gadolinium monoxide [F-43m, #216] by DFT (r2SCAN) (remark: not the ground state) => avg. Fermi velocity v_F 2.343 10⁵ m/s, largest atomic spin magnetic moment 6.984 μB
SnSb [P4/mmm] by PW91 (remark: doubtful) => avg. Fermi velocity v_F 11.32 10⁵ m/s
CdTi [P4/nmm, #129] by DFT (PBEsol) (remark: doubtful) => avg. Fermi velocity v_F 3.744 10⁵ m/s
ZnCo [P6_3/mmc, #194] by DFT (PBE) (remark: doubtful) => avg. Fermi velocity v_F 2.533 10⁵ m/s